Ta$_7$Mo [#47] by DFT-r2SCAN -> ε$_2$^inter(3 eV) 17, ε$_2$^inter(5 eV) 15
CsBi$_2$Cl$_7$ [#65] by r²SCAN+rVV10 shifted to the HSE06 gap -> refractive index at 589 nm for light polarized along a 2.14, index of refraction for b-polarized light (589 nm) 2.20, n (E ∥ c, λ = 589 nm) 2.34
K$_2$Pd$_3$Se$_4$ [#70] by r²SCAN+rVV10 -> V$_{zz}$(K) -0.88 ×10²¹ V/m², K-site field-gradient asymmetry parameter 0.87, size of the K NMR quadrupolar coupling C$_Q$ 1.28 MHz, K NQR frequency ν$_{NQR}$ (highest line) 0.715 MHz, V$_{zz}$(Se) -3.20 ×10²¹ V/m², Se-site field-gradient asymmetry parameter 0.87
Cs$_2$LiGaF$_6$ [#164] by r²SCAN + spin-orbit coupling -> valence-band spin-splitting energy 0.00 meV, spin-splitting coefficient α$_{VB}$ 0.00 eV Å, conduction-band spin splitting Δ$_c$ 0.00 meV, conduction-band spin-splitting constant α 0.00 eV Å
AgMnOTe [P4/nmm] by DFT-r2SCAN -> Drude plasma energy ħΩ_p 3.61 eV, rms electron group velocity at E$_F$ 6.70 ×10⁵ m/s, interconnect figure of merit ρλ 27.4 ×10⁻¹⁶ Ω m², minimum plasma frequency 0.11 eV, largest intraband plasma frequency 4.42 eV, electrical resistivity times electron mean free path (ρ·λ) for transport along the best axis 18.3 ×10⁻¹⁶ Ω m²
Tb$_3$SbO$_7$ [#63] by r²SCAN shifted to the HSE06 gap (remark: 4f levels left out) -> direct-transition absorption onset at α = 1 × 10⁴ cm⁻¹ 5.18 eV, calculated absorption onset relative to the band gap 0.50 eV, direct-transition absorption onset at α = 10 × 10⁴ cm⁻¹ 5.97 eV, α$_{dir}$(589 nm) 0.00 per μm, ideal solar cell efficiency η (thickness L = 0.5 μm, direct absorption) 0.0 %
RbVBr3 [P-3c1] by r²SCAN+U+rVV10 -> magnetization M 0.0 μ_B/atom
Sr$_3$ScHf$_2$O$_9$ [#164] by DFT-r2SCAN -> density of states at the Fermi energy including spin-orbit interaction 0.34 per eV per atom